First-principles data

At the rVV10 level, RbH<sub>2</sub>I (Pmmn, no. 59) shows a lowest zone-center optical phonon frequency (negative if imaginary) of -188.5 cm^-1.
According to PET-OMat-S (machine-learned potential), Be<sub>3</sub>Zn<sub>5</sub>S<sub>8</sub> (P3m1, no. 156) has a lowest zone-center optical phonon frequency (negative if imaginary) of 38.40 cm^-1, an average κ<sub>L</sub> at room temperature of 14.54 W/m-K, a lattice contribution to the thermal conductivity normal to the c axis at room temperature of 16.14 W/m-K, a lattice thermal conductivity parallel to c (300 K) of 11.32 W/m-K and a κ<sub>l</sub>,avg (300 K, no isotope scattering) of 15.28 W/m-K.
At the rigid-ion Morse (force field) level, Cu2O (Pn-3m) (+4.5% shear strain between [110] and [001]) shows a lowest zone-center optical phonon frequency (negative if imaginary) of -39.44 cm^-1.
According to DFT-LDA, ordered ZnS<sub>0.25</sub>Se<sub>0.25</sub>Te<sub>0.5</sub> (Amm2, no. 38) has a lowest zone-center optical phonon frequency (negative if imaginary) of 44.39 cm^-1.